Calculated properties

## crystal of CuGaSe2 grown at anion share 1, copper share 0.75 and a temperature of 650 °C, with zinc doping of 10^20.7 per cm³
VASP (PBEsol with hybrid band edges) results
remark: a lower limit
log₁₀ of the solute saturation concentration in cm⁻³: 21.50